Calculated properties

With a fit to the RPA's screening (on r²SCAN's bands), we obtain for Li3Ag14IBr18 [Cm] an inverse range of the screening of 1.19 Å⁻¹.

Calculations on Hf7B10N2 [P-3m1] with DFT-r2SCAN yield a shear modulus of 231 GPa and a Young's modulus of 535 GPa.

Calculations on MnIr4Ga3 [Fd-3m] with DFT-r2SCAN yield a largest atomic moment of 3.87 μB, a magnetisation of 0.48 T, a size of the spin polarisation at Fermi level of 42 % and a lead of parallel spins over the best other order of 19.1 meV per magnetic atom.

Calculations on orthorhombic Ba3PbO [Imma] with r²SCAN+rVV10 yield a net moment of 0.00 μB/atom.

With DFT-r2SCAN, we obtain for the (100) surface of PtSiSb [Pbca] a surface energy of 1.29 J/m2.

Calculations on orthorhombic CuMgVO4 [Cmcm] with r²SCAN+U yield a density of 4.38 g/cm³ and an energy above competing phases of 20 meV/atom.

With a learned potential, on slabs that it relaxed and DFT didn't, we obtain for monoclinic Na2Si6O13 [C2/c] a mean surface energy of the equilibrium shape, from slabs that a learned potential relaxed and DFT didn't of 0.76 J/m², a share of the equilibrium shape on its main form of face, from slabs that a learned potential relaxed and DFT didn't of 73 %, a flatness of the equilibrium shape, from slabs that a learned potential relaxed and DFT didn't of 4.59, an elongation of the equilibrium shape, from slabs that a learned potential relaxed and DFT didn't of 1.09 and a sphericity of the equilibrium shape, from slabs that a learned potential relaxed and DFT didn't of 0.62.

Calculations on orthorhombic PaVO5 [Pba2] with DFT-r2SCAN yield a density of 6.30 g/cm³, an energy above competing phases of 10 meV/atom and a cohesive energy of 6.76 eV/atom.